{"compound": "2H-AlN", "system": "C interstitial (C_{i}), charge +1, spin 1/2, about Cs symmetry, nucleus: Al with 4 N at 1.85 to 1.91 Å, 1.91 Å from the atom with the most spin", "method": "DD-PBE0 on HSE06 geometries", "remark": "the isotropic part lacks core polarization", "isotropic ²⁷Al HFCC [MHz]": -5.74, "axial hyperfine coupling constant b of ²⁷Al with A∥ = a + 2b [MHz]": -0.70}